Calculated properties

We ran SevenNet-0 (machine-learned potential) on manganese replacing cobalt in CoNi3Si4 in Pm (under +2% of biaxial strain in the (100) plane (on the ordered crystal's own axes), 1 in 4) and found that its substitution energy is 0.5 eV.

We ran PBE on platinum replacing nickel in NiAl in R-3m (under +1.6% of biaxial strain in the (0001) plane ({111} on the underlying cubic axes), 1 in 16) and found that its substitution energy is -0.9 eV.

When antimony replacing sulfur (next to 3 W) in WNbS2Se2 in P3m1 (1 in 8) is calculated with PET-OMat-S (machine-learned potential) (remark: doubtful: it includes the strain energy of another functional's geometry), the substitution energy is 1.9 eV.

When aluminum replacing silicon (next to 4 Si) in ordered Sn0.25Ge0.125Si0.625 in R3m (1 in 20) is calculated with PBEsol, the substitution energy is 0.3 eV.

When Mg substituting for Na in NaScO2 in R-3m (under +4.5% of biaxial strain in the (0001) plane, 1 in 7) is calculated with LDA (remark: doubtful: it includes the strain energy of another functional's geometry), the substitution energy is 1.2 eV.

We ran PET-OMat-S (machine-learned potential) on Ge substituting for Si in alpha-cristobalite SiO2 in P41212 (1 in 8) and found that its substitution energy is 3.7 eV.

We ran LDA on gallium replacing silicon (3-fold site) in Si2CGe in R3m (1 in 14) (remark: doubtful: it includes the strain energy of another functional's geometry) and found that its substitution energy is -1.0 eV.

We ran PET-MAD-S 1.6 (machine-learned potential) on chlorine replacing sulfur (3-fold site) in Sb2S3 in R-3m (1 in 21) (remark: doubtful: it includes the strain energy of another functional's geometry) and found that its substitution energy is -0.7 eV.

When chlorine replacing selenium in MoSSe in P-6m2 (1 in 8) is calculated with LDA (remark: doubtful: it includes the strain energy of another functional's geometry), the substitution energy is 0.3 eV.

When phosphorus replacing selenium (3-fold site) in Ir3Te4Se4 in P-1 (1 in 12) is calculated with PBE (remark: doubtful: it includes the strain energy of another functional's geometry), the substitution energy is 0.1 eV.

We ran PBE on antimony replacing bismuth in Au4PbBi in I-4m2 (under -0.8% of biaxial strain in the (001) plane, 1 in 4) and found that its substitution energy is 0.3 eV.

We ran PBEsol on Ta substituting for Nb in WC-type NbN in P-6m2 (1 in 18) and found that its substitution energy is 0.0 eV.